Computed values

Q: What does r²SCAN give for YbRu (Pm3̄m)?
A: The DOS at the Fermi level (SOC included) is 1.64 per eV per atom.

Task: estimate the r²SCAN result for Ac₂H₅ (I4₁/amd).
Answer: DOS at the Fermi level (SOC included) 0.13 per eV per atom

Task: estimate the r²SCAN result for Pt₅Te₄ (P2₁/c).
Answer: DOS at the Fermi level (SOC included) 0.31 per eV per atom

Task: estimate the r2SCAN+rVV10 result for Ta₂PtTe₇ (C2/m).
Answer: DOS at the Fermi level (SOC included) 0.15 per eV per atom

Task: estimate the r²SCAN result for Ca₂La₃Ir₂ (C2/m).
Answer: DOS at the Fermi level (SOC included) 0.81 per eV per atom and cohesive energy E_c including the spin-orbit interaction 4.57 eV per atom

Q: What does r²SCAN give for Ta₂VIr (Fm3̄m)?
A: The DOS at the Fermi level (SOC included) is 0.17 per eV per atom and the cohesive energy E_c including the spin-orbit interaction is 6.97 eV per atom.

Task: estimate the r²SCAN result for Hf₂NiGeSi (C2/m).
Answer: DOS at the Fermi level (SOC included) 0.55 per eV per atom

Q: What does r²SCAN give for Ru5PtGa6 (Immm)?
A: The DOS at the Fermi level (SOC included) is 0.50 per eV per atom.

Q: What does r²SCAN give for Ba₃SrAu (Pm3̄m)?
A: The DOS at the Fermi level (SOC included) is 0.72 per eV per atom.

Task: estimate the r²SCAN result for Mn₃Co₄Sb (I4/mmm).
Answer: DOS at the Fermi level (SOC included) 0.41 per eV per atom

Task: estimate the r²SCAN result for Cu₂Au₃ (C2/m).
Answer: DOS at the Fermi level (SOC included) 0.29 per eV per atom

Task: estimate the r2SCAN+rVV10 result for AgMgSnSe4 (Imma).
Answer: DOS at the Fermi level (SOC included) 0.36 per eV per atom

Task: estimate the r²SCAN result for PtZnSb (F-43m).
Answer: DOS at the Fermi level (SOC included) 0.31 per eV per atom

Q: What does r²SCAN give for Zr₃PdPt₂Al₃ (P6̄2m)?
A: The DOS at the Fermi level (SOC included) is 0.26 per eV per atom.

Task: estimate the r²SCAN result for Zr6IrAu (I4/mmm).
Answer: DOS at the Fermi level (SOC included) 0.70 per eV per atom

Task: estimate the r²SCAN result for Sc₃Ni₂Ir (P4/mmm).
Answer: DOS at the Fermi level (SOC included) 0.54 per eV per atom and cohesive energy E_c including the spin-orbit interaction 5.27 eV per atom